DFT results

Q: What does HSE06 with spin-orbit coupling give for zinc-blende InP (F-43m)?
A: The valley splitting of the valence edge in HSE06 is 0.000 meV and the excess of the least direct gap over the band gap with spin-orbit coupling in HSE06 is 0.00 eV.

Task: estimate the HSE06 with spin-orbit coupling result for Ga4SbAs3 (P-43m).
Answer: valley splitting of the valence edge in HSE06 0.000 meV and excess of the least direct gap over the band gap with spin-orbit coupling in HSE06 0.00 eV